Crystal, Case, Theory, Result
activated complex in the gas-phase protolytic reaction between SiBr₄ and CH₃C(O)OH that yields SiBr₃OC(CH₃)(O) and HBr, singlet path, ωB97X-D3(BJ), forming H–Br bond length 1.77 Å; Mayer bond order of the forming H-Br bond 0.47
activated complex in the gas-phase protolytic reaction between WBr₄F and HF that yields WBr₃F₂ and HBr, doublet path, ωB97X-D3(BJ), forming H–Br bond length 1.58 Å; Mayer bond order of the forming H-Br bond 0.67
the reactant complex of the gas-phase silylation ScBr3 + SiHCl3 → Sc(SiCl3)Br2 + HBr, singlet, ωB97X-D3(BJ), r(H–Br) for the bond made in the reaction 3.14 Å; Mayer bond order (MBO) of the H–Br bond created during the reaction 0.00
activated complex in the gas-phase protolytic reaction between WH₂Br₃ and H₂ that yields WH₃Br₂ and HBr, doublet path, ωB97X-D3(BJ), forming H–Br bond length 1.47 Å; Mayer bond order of the forming H-Br bond 0.81